Calculated properties

(Sr, Si)-codoped w-AlN with Sr on 4.17% and Si on 4.17% of cation sites, single-domain, fully relaxed Al₄₄Sr₂Si₂N₄₈ supercell, one special quasi-random structure by GGA-PBEsol (remark: not checked against measurements) => elastic constant C11 345 GPa, elastic constant C12 131 GPa, elastic constant C13 107 GPa, elastic constant C33 334 GPa, elastic constant C44 101 GPa
the gas-phase dissociative ionization e⁻ + Os(OH)4 → Os(OH)3⁺ + OH + 2 e⁻ by r2SCAN-D4//ωB97X-D3(BJ) (remark: not checked against measurements; a ground state's spin is unsure) => thermochemical threshold energy at 0 K 10.94 eV
elementary step *SiN → *N + *Si on Ru(0001) by RPBE//rev-vdW-DF2 (remark: not checked against measurements) => reaction energy (each species adsorbed separately) -0.52 eV
a single Pt adatom on Pt(111) with a quarter monolayer of O by transition-state theory on PBEsol (remark: not checked against measurements; the adatom is metastable, as it's lower once it enters or rearranges the surface; the added element's arrangement is assumed; the prefactor is assumed, and may be tenfold off) => rate per path of hopping in the easiest direction (25 °C) 4.4 s⁻¹, rate per path of hopping in the easiest direction (100 °C) 1500 s⁻¹, rate per path of hopping in the easiest direction (250 °C) 1.3e+06 s⁻¹, rate per path of hopping in the easiest direction (400 °C) 5.8e+07 s⁻¹
SiHMe3 adsorbed on bare AlN(10-10), coverage 1.08 per nm², intact by ωB97M-V//r2SCAN+rVV10 (remark: not checked against measurements; at best metastable, as a reacted form is lower in r2SCAN+rVV10) => adsorption energy (negative if bound) -1.08 eV
Cu₂O(100) with a bridging OH density of 5.6 nm⁻², as a model of the native oxide on Cu, reaction O-H* + Mo(NMe2)4 → O-Mo(NMe2)3* + HNMe2 (Mo(NMe2)4 = tetrakis(dimethylamido)molybdenum), supercell area of 1.43 nm² by rev-vdW-DF2//r2SCAN+rVV10 (remark: r2SCAN+rVV10 missed its lab check on barriers) => activation barrier (from the adsorbed state) 0.38 eV, transition-state energy (relative to the separated reactants) -0.50 eV
monoclinic HfO₂, magnesium–silicon defect pair (Mg_Hf–Si_Hf), charge -2, C1 symmetry, local vibrational mode: the 2nd highest of 2, mainly a stretch of O-Si by HSE06 at r2SCAN's lattice (remark: its lab check passed, but had no case like this; may lie within the host's longitudinal optical band) => harmonic wavenumber 877 cm-1
AlMe2Cl adsorbed on bare TiN(111), ending in Ti, 1.08 intact molecules per nm² by r2SCAN+rVV10 (remark: the slab's magnetism is unchecked; the slab's magnetism is probably much exaggerated; at best metastable, as a reacted form is lower in r2SCAN+rVV10) => net Bader charge on the adsorbate -2.12 e, work function change on adsorption 0.16 eV, magnitude of the adsorbate's Hirshfeld spin moment 0.13 μB
amorphous In-Zn-O with In:Zn = 1:1, O atom (bonded to 2 In and 2 Zn at 1.98 to 2.11 Å), quenched, defect-free, sample ID 2 by HSE06 on r2SCAN geometries (remark: such values missed their lab check; a learned potential made the glass) => quadrupole coupling C_Q of ¹⁷O 2.47 MHz
NiAl in Pm3̄m, No. 221, Pt substituting for Ni at the (110) antiphase boundary, fault vector 1/2[11̄1], slid laterally off the ideal configuration by r²SCAN (remark: not checked against measurements) => segregation energy (on the site nearest the fault plane, negative if bound) -0.232 eV
(Y, Ce)-codoped Hf₀.₅Zr₀.₅O₂ in the antipolar Pbca structure (12.5% and 6.25% cation substitution, respectively, with compensating vacancies at 3.12% of O sites), fully relaxed Hf₁₃Zr₁₃Y₄Ce₂O₆₂ supercell, one special quasi-random structure by r2SCAN+rVV10 => shortest edge of the pseudocubic cell 5.097 Å, middle edge of the pseudocubic cell 5.144 Å, longest edge of the pseudocubic cell 5.270 Å
the gas-phase ligand exchange MoO2Br2 + SiH2Cl2 → MoH(O)2Br + SiHBrCl2 by ωB97X-D3(BJ) => Mo-H distance (new bond in the first product) 1.70 Å, Mo-H Mayer bond order (new bond in the first product) 0.93, Hirshfeld charge on the Mo in the first product 0.83 e, Si-Br distance (new bond in the second product) 2.19 Å, Si-Br Mayer bond order (new bond in the second product) 1.21, Hirshfeld charge on the Si in the second product 0.33 e
polar orthorhombic (Pca21) HfO₂ with Ni on 6.25% of the cation sites and compensating vacancies on 3.12% of the O sites, zero stress, one Hf₃₀Ni₂O₆₂ SQS supercell, coherent switching path through the t-phase by r²SCAN (remark: not checked against measurements; the tetragonal structure is distorted) => switching barrier 60.4 meV per formula unit, energy of the reversed state relative to the start, with the dopants left in place 6.5 meV per formula unit, spontaneous polarization (half the charge switched along c) 44.5 μC/cm²
reaction MoI4(g) + Si3H8(g) → MoSi2(s) + SiI4(g) + 4 H2(g) by ωB97M-V with measured sublimation enthalpies and rev-vdW-DF2's formation energy of the solid (remark: this method missed its lab check) => reaction enthalpy at 298 K -4.88 eV
gas-phase dissociation SiI(NMe2)⁺ → Si(NMe2) + I⁺ by ωB97M-V//ωB97X-D3(BJ) (remark: not checked against measurements) => dissociation energy at 0 K 5.04 eV
polar orthorhombic (Pca21) Hf0.5Zr0.5O2 with Ga on 12.5% of the cation sites and compensating vacancies on 3.12% of the O sites, (111) film at +2% biaxial strain, one quasi-random Hf14Zr14Ga4O62 cell, single domain, axis 1 the long one and 3 along the polarization as counted from fluorite by r2SCAN+rVV10 (remark: not checked against measurements; the polar phase is strongly distorted) => elastic constant C11 268 GPa, elastic constant C22 349 GPa, elastic constant C33 356 GPa, elastic constant C23 119 GPa, elastic constant C13 71 GPa, elastic constant C12 108 GPa
fluorinated α-phase Al₂O₃(0001) with 15.3 F per square nanometre, ligand transfer F* + BCl3 → Cl* + BFCl2, which hands Cl to a top Al atom (originally bonded to 3 O and 3 F; already with 2 Cl in place of as many F), cell area 1.37 nm² by transition-state theory on rev-vdW-DF2//r2SCAN+rVV10 (remark: r2SCAN+rVV10 missed its lab check on barriers; a lower path may exist; a surface atom is also pulled from its site; this method's largest rise lies between other states) => log10 of the rate of crossing the barrier in s⁻¹ (from the gas at 1 Torr, per free site, 150 °C) -12.0, log10 of the rate of crossing the barrier in s⁻¹ (from the gas at 1 Torr, per free site, 250 °C) -8.9, log10 of the rate of crossing the barrier in s⁻¹ (from the gas at 1 Torr, per free site, 350 °C) -6.7, log10 of the rate constant of crossing the barrier in s⁻¹ (from the adsorbed state, 150 °C) -4.3, log10 of the rate constant of crossing the barrier in s⁻¹ (from the adsorbed state, 250 °C) -0.6, log10 of the rate constant of crossing the barrier in s⁻¹ (from the adsorbed state, 350 °C) 1.8
gas-phase dissociative electron attachment e⁻ + InMe(SH) → InMe + SH⁻ by ωB97M-V//ωB97X-D3(BJ) (remark: not checked against measurements) => thermochemical threshold energy at 0 K -0.44 eV
the gas-phase abstraction Ir(EtCp)(cod) + CH3 → Ir(cyclo[CH2CH2CHCHCH2CHCHCH])(EtCp) + CH4, cod: 1,5-cyclooctadiene by PW6B95-D3(BJ)//ωB97X-D3(BJ) (remark: the same calculation in ωB97M-V missed its lab check on transition metals' reaction enthalpies) => reaction enthalpy at 298 K -64.4 kJ/mol
amorphous SiO2 with 4.1 OH per nm², surface Si atom (bonded to 3 O, and to C of the adsorbate; 3.5 Å below the adsorbate-free surface's top heavy atom) beside reacted AlMe2(OiPr) (split into C4H10AlO (on O) and CH3 (on Si)), coverage 0.69 per nm² by HSE06 ΔSCF on r2SCAN+rVV10 geometries (remark: its lab check passed, but had no case like this; one small patch, and a learned potential made the glass; the surface is metastable, as it has a lower form; other products may be lower) => core-level Si 2p3/2 binding energy (from the vacuum level of the adsorbate-free surface, calibrated to one measured line) 108.24 eV, core-level Si 2p3/2 binding-energy shift (relative to the substrate's own line) -0.67 eV
4H-SiC in P63mc, C on Si's site next to interstitial H, 4H polytype, charge -1, Cs symmetry, local vibrational mode: the 3rd highest of 3, a bend or wag of H across its bond to C by PBEsol at r2SCAN's lattice => harmonic wavenumber 1286 cm-1
clean Cu(111) surface, reaction Hf(OtBu)4 → Hf(OtBu)3* + OtBu* (Hf(OtBu)4 = tetrakis(tert-butoxo)hafnium) at a full inhibitor layer of butylphosphonic acid (bound by BuPO3H2 → PC4H10O3* + ½ H2; 5.4 per nm²), less one molecule per cell,, supercell area of 1.48 nm² by optB88-vdW//r2SCAN+rVV10 (remark: not checked against measurements; a surface atom is drawn up, over an unknown barrier; from a constrained structure, not a true saddle; the inhibitors move aside, over an unknown barrier; the reference layer relaxed to a lower form) => transition-state energy (relative to the separated reactants) 2.23 eV, activation barrier (from the adsorbed state) 3.34 eV, shift of the transition-state energy by the inhibitor (inhibited less uninhibited surface, each at its best site) 2.99 eV
wurtzite GaN in P6₃mc, No. 186, vacancy on the Ga sublattice, -3 charge state, 1 × 10²⁰ defects per cm³, at 300 K within the relaxation time approximation, excluding scattering by free carriers by HSE06 (partly with r2SCAN force constants) + T-matrix and Boltzmann transport (remark: the same calculation in r2SCAN missed its lab check on dopants that give free carriers; the defect's scattering is probably a little low; a lower structure may have been missed; this charge state may not be the stable one) => phonon frequency (below which 50% of the heat is carried) 1.8 THz, phonon mean free path (below which 50% of the heat is carried) 910 nm
c-Si, antimony–selenium defect pair (Sb_Si–Se_Si), net spin moment: 0 μB for charge +1, 1 μB for charge 0 by DD-r2SCAN (remark: it has rearranged away from the named sites; such values missed their lab check) => relaxation energy (charge +1, from the geometry of charge 0) 0.05 eV, Huang Rhys factor (charge +1, from the geometry of charge 0) 2.4, effective phonon energy (charge +1, along the +1/0 configuration coordinate) 21 meV, relaxation energy (charge 0, from the geometry of charge +1) 0.05 eV, Huang Rhys factor (charge 0, from the geometry of charge +1) 2.2, effective phonon energy (charge 0, along the +1/0 configuration coordinate) 21 meV